Calculated properties

CrVSe$_3$ (space group R$\bar{3}$) was studied in r²SCAN, where its mean Bader charge on chromium atoms equals 1.24 e, its mean Bader charge on vanadium atoms equals 1.40 e and its mean Bader charge on selenium atoms equals -0.88 e.

C$_3$H$_{12}$Ag$_2$Br$_2$N$_6$S$_3$ (space group P2/c) was studied in r2SCAN+rVV10, where its V$_{zz}$(Ag) equals -9.99 ×10²¹ V/m², its Ag-site field-gradient asymmetry parameter equals 0.66, its V$_{zz}$(Br) equals 14.1 ×10²¹ V/m², its Br-site field-gradient asymmetry parameter equals 0.50, its magnitude of C$_Q$(Br) equals 105 MHz and its highest ν$_{NQR}$(Br) equals 54.8 MHz.

Within r²SCAN, HfTa$_5$Mo$_4$ (space group P4/mmm) is found to have a mean Bader charge on hafnium atoms of 0.77 e, a mean Bader charge on tantalum atoms of 0.32 e and a mean Bader charge on molybdenum atoms of -0.59 e.

CsMgInCl6 (space group P312) was studied in HSE, where its calculated band gap equals 5.4 eV.

Within r²SCAN, TiNbC (space group P3m1) is found to have a net magnetization of 0.19 T and a spin polarisation at the Fermi level of -43 %.

Within r2SCAN+rVV10, AgMgCl$_4$ (space group P2$_1$/c) is found to have a hole effective mass along the a axis of 2.9 mₑ, a hole effective mass along the b axis of 3.1 mₑ and an out-of-plane hole effective mass (⊥ ab) of 16 mₑ.

C$_{12}$H$_{13}$CuN$_3$O$_6$ (space group P$\bar{1}$) was studied in r2SCAN+rVV10, where its valence-band separation E$_{v1}$ − E$_{v2}$ within the VBM spin channel equals 0.06 eV.

Within r2SCAN+rVV10, BaPtBi (space group Imma) is found to have a number of electrons in occupied 5p states per Ba atom of 6.0, a centre of gravity of the occupied Ba 5p states with respect to the Fermi energy of -13.35 eV, a number of electrons in occupied 5d states per Pt atom of 9.3, a centre of gravity of the occupied Pt 5d states with respect to the Fermi energy of -2.53 eV, a number of electrons in occupied 6s states per Bi atom of 1.8 and a centre of gravity of the occupied Bi 6s states with respect to the Fermi energy of -10.55 eV.

Within r²SCAN, Y$_2$WO$_4$(TeO$_3$)$_2$ (space group C2/c) is found to have a ΔE(VB1–VB2) of 0.03 eV.

Within r2SCAN+rVV10, HfP$_2$S$_8$ (space group C2/m) is found to have a number of electrons in occupied 5d states per Hf atom of 2.5, a number of electrons in occupied 3p states per P atom of 2.8, a number of electrons in occupied 3p states per S atom of 4.4 and a normalized first moment of the occupied S 3p projected density of states about the VBM of -3.10 eV.

Within r2SCAN+rVV10, Ca3Bi2Sb (space group P63/mcm) is found to have a number of electrons in occupied 5p states per Sb atom of 4.5 and a centre of gravity of the occupied Sb 5p states with respect to the Fermi energy of -1.84 eV.

Sc$_4$Co$_2$NiIr (space group R$\bar{3}$m) was studied in r²SCAN, where its Sc 3d partial density of states at the Fermi level per eV per Sc atom equals 0.31, its Co 3d partial density of states at the Fermi level per eV per Co atom equals 0.14, its Ni 3d partial density of states at the Fermi level per eV per Ni atom equals 0.14 and its Ir 5d partial density of states at the Fermi level per eV per Ir atom equals 0.11.

CaGa2As2 (space group P63/mmc) was studied in r²SCAN, where its valence-band hole effective mass within the ab plane equals 0.39 mₑ and its hole effective mass along c equals 0.057 mₑ.

Ti$_4$WIr (space group P$\bar{3}$m1) was studied in r²SCAN, where its shortest Ti–Ir distance equals 2.66 angstrom and its shortest Ti–W distance equals 2.66 angstrom.

Within r²SCAN, Ca8Ni2Zn (space group Cm) is found to have a shortest Ca–Ni distance of 2.91 angstrom and a shortest Ca–Zn distance of 3.15 angstrom.

ScZrFeNi (space group P4mm) was studied in r²SCAN, where its logarithmic derivative of the magnetic moment with respect to volume equals 4.08 and its bulk modulus −V(∂P/∂V) equals 107 GPa.

Ti$_3$NbS$_6$ (space group R$\bar{3}$) was studied in r²SCAN, where its heat of formation equals -1.5 eV/atom.

Within r²SCAN, La$_2$PtCu$_3$ (space group Fmmm) is found to have a Re(ε) at 633 nm of -3.4 and an imaginary permittivity ε″ at 633 nm of 7.5.

Within r²SCAN, Ta3SiN (space group Cmcm) is found to have a ratio of absorption cross-section to particle volume for a small sphere suspended in water at wavelengths of 400 to 700 nm of 13 μm²/μm³ and a ratio of absorption cross-section to particle volume for a small sphere suspended in water at wavelengths of 700 to 1350 nm of 4.1 μm²/μm³.

LaCr$_4$Se$_8$ (space group R$\bar{3}$m) was studied in r²SCAN, where its shortest Cr–Se distance equals 2.50 angstrom and its shortest La–Se distance equals 2.97 angstrom.

TaCoAl (space group P$\bar{6}$2m) was studied in r²SCAN, where its logarithmic derivative of the magnetic moment with respect to volume equals 1.05 and its bulk modulus −V(∂P/∂V) equals 198 GPa.

Within r2SCAN+rVV10, BaGdCuTeSe$_2$ (space group Cmcm) is found to have a cell volume per atom of 28 Å³ per atom.

Within r2SCAN+rVV10, C10H6Cl2N2S2 (space group P-1) is found to have a heat of formation of 0.0 eV/atom.

TaW5Mo6 (space group Immm) was studied in r²SCAN, where its single-crystal elastic constant C11 equals 463 GPa, its single-crystal elastic constant C12 equals 176 GPa, its single-crystal elastic constant C13 equals 224 GPa, its single-crystal elastic constant C22 equals 515 GPa, its single-crystal elastic constant C23 equals 173 GPa and its single-crystal elastic constant C33 equals 465 GPa.